Σ75 (7-51)[11-2] symmetric tilt grain boundary in fcc Au; PBEsol + Landauer transport (remark: the same calculation in r2SCAN missed its lab check; may include another fault beside the boundary; a lower structure may exist; may depend on the cell's size; the boundary is a wide layer; the boundary changed form in its last relaxation); RA product 0.0852 fΩ m²; mean electron reflection probability 7.07 %; Landauer G/A 0.8296 ×10¹⁵ S/m²
the B20 CoSi(001) / 4 atomic planes of bcc Ta(110) / B20 CoSi(001) junction, listed from the bottom up, matched at 5:12:5 surface cells, strained by up to 3.2%, each crystal's close-packed rows turned from the last one's by 8° then 8°; r²SCAN + Landauer transport (remark: this method missed its lab check on sharp joins of pure metals; an idealized interface; may not be converged; sensitive to the cell, as the crystal has few channels); RA product 49.8 fΩ m²; mean electron reflection probability 76.0 %; Landauer G/A 0.01527 ×10¹⁵ S/m²
Σ85 (760)[001] symmetric tilt grain boundary in fcc Ir; PBEsol with spin–orbit coupling + Landauer transport (remark: the same calculation in r2SCAN missed its lab check; a lower structure may exist; the boundary changed form in its last relaxation); RA product 0.182 fΩ m²; mean electron reflection probability 26.0 %; Landauer G/A 1.426 ×10¹⁵ S/m²
[111] asymmetric tilt GB, 33.3°, (-1 7 -6)/(-2 3 -1), in fcc Rh; PBEsol + Landauer transport (remark: the same calculation in r2SCAN missed its lab check); RA product 0.491 fΩ m²; average electron reflection coefficient, incident from the (-1 7 -6) grain 52.9 %; average electron reflection coefficient, incident from the (-2 3 -1) grain 53.2 %; Landauer G/A 1.080 ×10¹⁵ S/m²
Σ33 (118)[1-10] symmetric tilt grain boundary in bcc Mo; r²SCAN + Landauer transport (remark: this method missed its lab check); RA product 0.714 fΩ m²; mean electron reflection probability 46.9 %; Landauer G/A 0.6571 ×10¹⁵ S/m²
bcc Mo(110) / Si-terminated fluorite CoSi2(111) junction, bottom layer named first, 12:7 surface-cell coincidence, residual strain ≤ 1.7%, close-packed rows at 24° to those of the preceding crystal; r²SCAN + Landauer transport (remark: this method missed its lab check on sharp joins of pure metals; an idealized interface); RA product 1.78 fΩ m²; average probability that an electron coming from the lower Mo is reflected 69.1 %; mean electron reflection probability, upper CoSi2 side 56.9 %; Landauer G/A 0.3531 ×10¹⁵ S/m²
Ru (hcp)/TaC (rock salt, 4 atomic layers)/Ru (hcp) stack in the (0001)/(001)/(0001) orientation, layers given from bottom to top, coincidence supercell of 5:3:5 surface cells, strain ≤ 2.5%, close-packed directions rotated by 14° then 14° from one crystal to the next; LAK + Landauer transport (remark: the same calculation in r2SCAN missed its lab check on sharp joins of pure metals; an idealized interface; a lower structure may exist); RA product 1.69 fΩ m²; mean electron reflection probability 74.5 %; Landauer G/A 0.4406 ×10¹⁵ S/m²
Σ13 (320)[001] symmetric tilt grain boundary in rock-salt TiN; LAK + Landauer transport (remark: the same calculation in r2SCAN missed its lab check on pure metals' clean boundaries); RA product 1.05 fΩ m²; mean electron reflection probability 56.8 %; Landauer G/A 0.5393 ×10¹⁵ S/m²
bcc W(110) / Mo-terminated A15 Mo3Al(001) junction, listed bottom to top, 14:4 surface-cell match, strain ≤ 2.6%, close-packed rows parallel; PBEsol with spin–orbit coupling + Landauer transport (remark: the same calculation in r2SCAN missed its lab check on sharp joins of pure metals; an idealized interface; may not be converged); RA product 2.47 fΩ m²; average probability that an electron coming from the lower W is reflected 67.4 %; mean electron reflection probability, upper Mo3Al side 55.9 %; Landauer G/A 0.2501 ×10¹⁵ S/m²
Σ3 [1-10] (774)/(558) asymmetrical tilt grain boundary in bcc tantalum; LAK + Landauer transport (remark: the same calculation in r2SCAN missed its lab check; may depend on the cell's size); RA product 1.22 fΩ m²; mean electron reflection probability 66.6 %; Landauer G/A 0.5461 ×10¹⁵ S/m²
Σ15 (5-12)[11-2] symmetric tilt grain boundary in bcc W; PBEsol with spin–orbit coupling + Landauer transport (remark: the same calculation in r2SCAN missed its lab check); RA product 1.48 fΩ m²; mean electron reflection probability 54.2 %; Landauer G/A 0.3659 ×10¹⁵ S/m²
TaN(111) (B1, Ta-terminated)/Rh(111) (A1) heterojunction, bottom layer named first, 3:4 surface-cell coincidence, residual strain ≤ 0.1%, close-packed rows at 30° to those of the preceding crystal; PBEsol + Landauer transport (remark: the same calculation in r2SCAN missed its lab check on sharp joins of pure metals; an idealized interface); RA product 0.934 fΩ m²; average reflection probability for electrons incident from the lower TaN 59.3 %; mean electron reflectivity seen from the upper Rh 68.8 %; Landauer G/A 0.6859 ×10¹⁵ S/m²
the (103)[010] symmetric tilt grain boundary in C11b WSi2; PBEsol with spin–orbit coupling + Landauer transport (remark: the same calculation in r2SCAN missed its lab check on pure metals' clean boundaries; sensitive to the cell, as the crystal has few channels); RA product 6.36 fΩ m²; mean electron reflection probability 51.4 %; Landauer G/A 0.08080 ×10¹⁵ S/m²
fcc Rh(111) / 4 atomic planes of CsCl-type RuAl(110) / fcc Rh(111) junction, bottom layer first, surface-cell ratio 10:5:10, strain ≤ 3.2%, close-packed directions parallel, both leads aligned; r²SCAN + Landauer transport (remark: this method missed its lab check on sharp joins of pure metals; an idealized interface; it has moments that may be an artifact); RA product 1.82 fΩ m²; mean electron reflection probability 80.0 %; Landauer G/A 0.4408 ×10¹⁵ S/m²
the fcc Cu(111) / Sc-terminated CrB-type ScSi(010) junction, listed from the bottom up, matched at 16:6 surface cells, strained by up to 0.9%, each crystal's close-packed rows turned from the last one's by 5°; LAK + Landauer transport (remark: the same calculation in r2SCAN missed its lab check on sharp joins of pure metals; an idealized interface); RA product 2.90 fΩ m²; average probability that an electron coming from the lower Cu is reflected 81.7 %; mean electron reflection probability, upper ScSi side 37.2 %; Landauer G/A 0.2046 ×10¹⁵ S/m²
(10-13)[1-210] symmetric tilt grain boundary of hcp Hf; PBEsol + Landauer transport (remark: the same calculation in r2SCAN missed its lab check); RA product 2.52 fΩ m²; mean electron reflection probability 59.6 %; Landauer G/A 0.2362 ×10¹⁵ S/m²
asymmetric 44.4° grain boundary (1 -11 5)/(-1 -1 1) (Σ21) in fcc Al; r²SCAN + Landauer transport (remark: this method missed its lab check); RA product 0.344 fΩ m²; average electron reflection coefficient, incident from the (1 -11 5) grain 33.0 %; average electron reflection coefficient, incident from the (-1 -1 1) grain 32.2 %; Landauer G/A 0.9468 ×10¹⁵ S/m²
Σ5 (310)[001] symmetric tilt grain boundary in rock-salt ZrN; LAK + Landauer transport (remark: the same calculation in r2SCAN missed its lab check on pure metals' clean boundaries); RA product 1.32 fΩ m²; mean electron reflection probability 58.9 %; Landauer G/A 0.4469 ×10¹⁵ S/m²
bcc Mo(110) / 15.5 O atoms per nm² / hcp Ru(0001) junction, bottom layer named first, 14:15 surface-cell coincidence, residual strain ≤ 1.4%, close-packed rows at 11° to those of the preceding crystal; LAK + Landauer transport (remark: the same calculation in r2SCAN missed its lab check on sharp joins of pure metals; an idealized interface; a lower structure may exist); RA product 4.97 fΩ m²; average probability that an electron coming from the lower Mo is reflected 84.6 %; mean electron reflectivity seen from the upper Ru 89.6 %; Landauer G/A 0.1752 ×10¹⁵ S/m²
junction of (0001)-oriented hcp titanium with (110)-oriented bcc tungsten, listed bottom to top, 14:15 surface-cell match, strain ≤ 1%, close-packed rows parallel; LDA + Landauer transport (remark: the same calculation in r2SCAN missed its lab check; an idealized interface; may not be converged; its magnetic state is unsure); RA product 2.68 fΩ m²; average probability that an electron coming from the lower Ti is reflected 64.4 %; mean electron reflectivity seen from the upper W 72.5 %; Landauer G/A 0.2556 ×10¹⁵ S/m²
fcc Cu(111) / fcc Rh(111) interface, layer sequence from the bottom, lattice-matched with 13:12 surface cells, maximum strain of 1.1%, close-packed rows rotated 16° from the crystal below, about 50% of atoms randomly exchanged between the two boundary planes, most stable of 3 small samples; LAK + Landauer transport (remark: the same calculation in r2SCAN missed its lab check on sharp joins of pure metals; the mixing is imposed, and needn't be stable); RA product 0.704 fΩ m²; average probability that an electron coming from the lower Cu is reflected 34.6 %; mean electron reflectivity seen from the upper Rh 67.9 %; Landauer G/A 0.7284 ×10¹⁵ S/m²
fcc Rh(111) / D022 Al3Ti(112) junction, bottom layer named first, 13:3 surface-cell coincidence, residual strain ≤ 2.2%, close-packed rows at 21° to those of the preceding crystal; PBEsol + Landauer transport (remark: the same calculation in r2SCAN missed its lab check on sharp joins of pure metals; an idealized interface); RA product 1.44 fΩ m²; average probability that an electron coming from the lower Rh is reflected 82.8 %; mean electron reflection probability, upper Al3Ti side 26.2 %; Landauer G/A 0.3785 ×10¹⁵ S/m²
the Σ55 (9-52)[11-2] symmetric tilt grain boundary in bcc Nb; LAK + Landauer transport (remark: the same calculation in r2SCAN missed its lab check); RA product 0.675 fΩ m²; mean electron reflection probability 55.7 %; Landauer G/A 0.8249 ×10¹⁵ S/m²
Si-terminated fluorite CoSi2(111) / MnP-type NiSi(010) junction, bottom layer named first, 9:4 surface-cell coincidence, residual strain ≤ 2.3%, close-packed rows at 14° to those of the preceding crystal; r²SCAN + Landauer transport (remark: this method missed its lab check on sharp joins of pure metals; an idealized interface); RA product 2.30 fΩ m²; average reflection probability for electrons incident from the lower CoSi2 67.9 %; mean electron reflection probability, upper NiSi side 52.6 %; Landauer G/A 0.2619 ×10¹⁵ S/m²
the asymmetric 27.8° grain boundary (2 -8 7)/(-10 4 1) (Σ13) in fluorite CoSi2; PBEsol + Landauer transport (remark: the same calculation in r2SCAN missed its lab check on pure metals' clean boundaries; a lower structure may exist; a form of nearly equal energy has another resistance); RA product 1.93 fΩ m²; mean electron reflection probability 61.0 %; Landauer G/A 0.3162 ×10¹⁵ S/m²
(118)/[1-10] STGB in C11b MoSi2; PBEsol + Landauer transport (remark: the same calculation in r2SCAN missed its lab check on pure metals' clean boundaries; sensitive to the cell, as the crystal has few channels); RA product 9.81 fΩ m²; mean electron reflection probability 59.9 %; Landauer G/A 0.06105 ×10¹⁵ S/m²
L12 Al3Sc(111) / 7 atomic planes of Ti-terminated rock-salt TiN(111) / L12 Al3Sc(111) junction, bottom layer first, surface-cell ratio 1:4:1, strain ≤ 2.3%, close-packed directions parallel, both leads aligned; r²SCAN + Landauer transport (remark: this method missed its lab check on sharp joins of pure metals; an idealized interface); RA product 10.1 fΩ m²; mean electron reflection probability 84.5 %; Landauer G/A 0.08347 ×10¹⁵ S/m²
Mo/TiN/Mo trilayer of bcc Mo(110) and N-terminated rock-salt TiN(111), 7 atomic planes thick, bottom-up layer order, 10:9:10 surface-cell ratio, up to 0.9% applied strain, close-packed rows parallel; PBEsol + Landauer transport (remark: the same calculation in r2SCAN missed its lab check on sharp joins of pure metals; an idealized interface); RA product 2.30 fΩ m²; mean electron reflection probability 73.3 %; Landauer G/A 0.3185 ×10¹⁵ S/m²
the asymmetric 52.2° grain boundary (5 -11 3)/(-5 -9 7) (Σ31) in CsCl-type IrAl; PBEsol + Landauer transport (remark: the same calculation in r2SCAN missed its lab check on pure metals' clean boundaries; may depend on the cell's size; a form of nearly equal energy has another resistance; may not be converged); RA product 8.99 fΩ m²; average electron reflection coefficient, incident from the (5 -11 3) grain 74.8 %; average electron reflection coefficient, incident from the (-5 -9 7) grain 74.3 %; Landauer G/A 0.08289 ×10¹⁵ S/m²
asymmetric 46.4° grain boundary (12 -11 5)/(16 -3 -5) (Σ29) in CsCl-type NiAl; PBEsol + Landauer transport (remark: the same calculation in r2SCAN missed its lab check on pure metals' clean boundaries; may not be converged); RA product 0.638 fΩ m²; average electron reflection coefficient, incident from the (12 -11 5) grain 41.2 %; average electron reflection coefficient, incident from the (16 -3 -5) grain 38.2 %; Landauer G/A 0.6217 ×10¹⁵ S/m²
asymmetric grain boundary in MnP-type NiSi with boundary planes (2 -3 5) and (-1 0 -1) and a misorientation angle of 104°; PBEsol + Landauer transport (remark: the same calculation in r2SCAN missed its lab check on pure metals' clean boundaries; may depend on the cell's size; may not be converged); RA product 1.85 fΩ m²; average electron reflection coefficient, incident from the (2 -3 5) grain 51.0 %; average electron reflection coefficient, incident from the (-1 0 -1) grain 54.8 %; Landauer G/A 0.2860 ×10¹⁵ S/m²
Al substituting for Sc at the asymmetric 35.4° grain boundary (1 -4 1)/(-11 -4 5) (Σ27) in L12 Al3Sc, lowest arrangement found, 0.94 antisite atoms per nm²; PBEsol + Landauer transport (remark: the same calculation in r2SCAN missed its lab check on pure metals' clean boundaries); RA product 1.62 fΩ m²; average electron reflection coefficient, incident from the (1 -4 1) grain 48.7 %; average electron reflection coefficient, incident from the (-11 -4 5) grain 47.7 %; Landauer G/A 0.2971 ×10¹⁵ S/m²